Compound & Case & Functional & Remark & Quadrupole coupling C_Q of ⁶⁷Zn [MHz] & Field-gradient asymmetry η \\
\hline
amorphous InGaZnO4 of low density (5.53 g/cm³) & Zn atom (neighbours O at 1.89 and 1.98 Å; H at 1.69 and 1.73 Å; nearest metal Zn at 2.95 Å; 1.69 Å from the defect) at an O vacancy holding two H (charge 0; as two H on metals; the missing O was bonded to 1 Ga and 2 Zn; nearest metals Zn at 1.7 Å, Ga at 2.2 Å, Zn at 2.6 Å, Zn at 3.3 Å and Ga at 3.7 Å) & DFT (r2SCAN) & such values missed their lab check; a learned potential made the glass; includes a lasting rearrangement of the glass & 16.5 & 0.57 \\